Within r2SCAN, SSb2Sc3 [P-3m1] is found to have an optical dielectric constant (real part, 633 nm) of 4.4 and an optical dielectric constant (imaginary part, 633 nm) of 14.
Ir2ZrAl [I4/mmm] was studied in r2SCAN, where its optical dielectric constant (real part, 633 nm) equals 17 and its optical dielectric constant (imaginary part, 633 nm) equals 14.
γ2-AuZn3 was studied in r2SCAN, where its optical dielectric constant (real part, 633 nm) equals -6.6 and its optical dielectric constant (imaginary part, 633 nm) equals 37.
Within r2SCAN, GePV6 [Pm-3] is found to have an optical dielectric constant (real part, 633 nm) of 4.7 and an optical dielectric constant (imaginary part, 633 nm) of 34.
Within r2SCAN, Ta3Mo3B4 [Amm2] is found to have an optical dielectric constant (real part, 633 nm) of 4.4 and an optical dielectric constant (imaginary part, 633 nm) of 23.
Within r2SCAN, Rh8W [I4/mmm] is found to have an optical dielectric constant (real part, 633 nm) of -18 and an optical dielectric constant (imaginary part, 633 nm) of 43.
Within r2SCAN, Ti2Nb5Ru [Pbam] is found to have an optical dielectric constant (real part, 633 nm) of -4.3 and an optical dielectric constant (imaginary part, 633 nm) of 25.
Within r2SCAN, Mg3Ru2Y2 [C2/m] is found to have an optical dielectric constant (real part, 633 nm) of -3.1 and an optical dielectric constant (imaginary part, 633 nm) of 20.
Al3Ca2 [Fdd2] was studied in r2SCAN, where its optical dielectric constant (real part, 633 nm) equals -11 and its optical dielectric constant (imaginary part, 633 nm) equals 20.
HfTiAg4 [P4/mmm] was studied in r2SCAN, where its optical dielectric constant (real part, 633 nm) equals 0.22 and its optical dielectric constant (imaginary part, 633 nm) equals 20.
Cu2SnZr2 [P4/mbm] was studied in r2SCAN, where its optical dielectric constant (real part, 633 nm) equals 3.1 and its optical dielectric constant (imaginary part, 633 nm) equals 20.
Within r2SCAN+rVV10, Au2Bi6Pt [P-31m] is found to have an optical dielectric constant (real part, 633 nm) of -16 and an optical dielectric constant (imaginary part, 633 nm) of 23.
Within r2SCAN, Fe5Co [Cmmm] is found to have an optical dielectric constant (real part, 633 nm) of -1.4 and an optical dielectric constant (imaginary part, 633 nm) of 19.
Within r2SCAN, Ga6YZr [P4/mmm] is found to have an optical dielectric constant (real part, 633 nm) of -4.6 and an optical dielectric constant (imaginary part, 633 nm) of 31.
SrNi2In [R3m] was studied in r2SCAN, where its optical dielectric constant (real part, 633 nm) equals -7.8 and its optical dielectric constant (imaginary part, 633 nm) equals 15.
Within r2SCAN, Ni5Th3 [P-62m] is found to have an optical dielectric constant (real part, 633 nm) of 5.1 and an optical dielectric constant (imaginary part, 633 nm) of 22.
Ga3Ni2Sr [Cmcm] was studied in r2SCAN, where its optical dielectric constant (real part, 633 nm) equals 1.7 and its optical dielectric constant (imaginary part, 633 nm) equals 15.
Within r2SCAN+rVV10, Bi4Hf [P4/mcc] is found to have an optical dielectric constant (real part, 633 nm) of -4.3 and an optical dielectric constant (imaginary part, 633 nm) of 26.
Cu5PtZn4 [C2/m] was studied in r2SCAN, where its optical dielectric constant (real part, 633 nm) equals -13 and its optical dielectric constant (imaginary part, 633 nm) equals 8.1.
PS2SeY4 [P2/m] was studied in r2SCAN, where its optical dielectric constant (real part, 633 nm) equals -3.5 and its optical dielectric constant (imaginary part, 633 nm) equals 2.3.
Ti6AlBi2 [P-62m] was studied in r2SCAN, where its optical dielectric constant (real part, 633 nm) equals 1.9 and its optical dielectric constant (imaginary part, 633 nm) equals 17.
Within r2SCAN, La6Ga2N [C2/m] is found to have an optical dielectric constant (real part, 633 nm) of -3.3 and an optical dielectric constant (imaginary part, 633 nm) of 18.
Within r2SCAN, Ca3Pd2Zn3 [Cmcm] is found to have an optical dielectric constant (real part, 633 nm) of -9.8 and an optical dielectric constant (imaginary part, 633 nm) of 13.
AsHfPd5 [P4/mmm] was studied in r2SCAN, where its optical dielectric constant (real part, 633 nm) equals 5.7 and its optical dielectric constant (imaginary part, 633 nm) equals 28.
IrRh2Sc3 [P-3m1] was studied in r2SCAN, where its optical dielectric constant (real part, 633 nm) equals -7.5 and its optical dielectric constant (imaginary part, 633 nm) equals 10.
Within r2SCAN+rVV10, Sn2TeSe [R-3m] is found to have an optical dielectric constant (real part, 633 nm) of -12 and an optical dielectric constant (imaginary part, 633 nm) of 59.
TbZn3 [Pnma] was studied in r2SCAN, where its optical dielectric constant (real part, 633 nm) equals -0.93 and its optical dielectric constant (imaginary part, 633 nm) equals 20.
Ca5Pd4Zn [P4/mmm] was studied in r2SCAN, where its optical dielectric constant (real part, 633 nm) equals -11 and its optical dielectric constant (imaginary part, 633 nm) equals 6.8.
Sr2PdIn2 [C2/m] was studied in r2SCAN, where its optical dielectric constant (real part, 633 nm) equals -7.8 and its optical dielectric constant (imaginary part, 633 nm) equals 14.
Within r2SCAN, Ag6AuPd [P-6m2] is found to have an optical dielectric constant (real part, 633 nm) of -12 and an optical dielectric constant (imaginary part, 633 nm) of 7.7.
Au6AlBi [P4/mmm] was studied in r2SCAN, where its optical dielectric constant (real part, 633 nm) equals -19 and its optical dielectric constant (imaginary part, 633 nm) equals 19.
AsPt4Si2Sr2 [I-4m2] was studied in r2SCAN, where its optical dielectric constant (real part, 633 nm) equals -2.0 and its optical dielectric constant (imaginary part, 633 nm) equals 16.